r2SCAN predicts that a freestanding 1.32-nm-thick (101)-oriented thin film of tetragonal diplatinum silicide (Pt2Si) (I4/mmm) (12 atomic layers, both faces Pt-terminated and cut 0.82 Å above the next Si layer) has an optimized spacing between layers 1 and 2, counted from the top surface of 0.511 Å, an optimized spacing between layers 2 and 3, counted from the top surface of 0.922 Å and an optimized spacing between layers 3 and 4, counted from the top surface of 1.603 Å.

r2SCAN gives a freestanding 1.32-nm-thick (100)-oriented thin film of cubic tantalum(III) nitride (TaN) (Fm-3m) (6 atomic layers) an optimized spacing between layers 1 and 2, counted from the top surface of 2.244 Å, an optimized spacing between layers 2 and 3, counted from the top surface of 2.252 Å and an optimized spacing between layers 3 and 4, counted from the top surface of 2.249 Å.

r2SCAN gives a freestanding 1.28-nm-thick (0001)-oriented thin film of hexagonal tungsten monocarbide (WC) (P-6m2) (9 atomic layers, both faces W-terminated, with 6.8 F atoms/nm² adsorbed in an ordered layer on the top face) an optimized spacing between layers 1 and 2, counted from the top surface of 1.338 Å, an optimized spacing between layers 2 and 3, counted from the top surface of 1.462 Å and an optimized spacing between layers 3 and 4, counted from the top surface of 1.398 Å.